Simulation summary

Calculations on O at an interstitial site (O_i) in Ni3Al (Pm-3m, no. 221) (lowest-energy site, O coordinated by 4 Ni and 2 Al) with DFT (r2SCAN) (remark: run without spin, though r2SCAN would give the crystal moments) yield a lowest of the three local vibrational mode energies of O (host atoms fixed) of 48 meV, a second-lowest of the three local vibrational mode energies of O (host atoms fixed) of 58 meV and an energy of the highest of the three local vibrational modes of O in a frozen host lattice of 58 meV.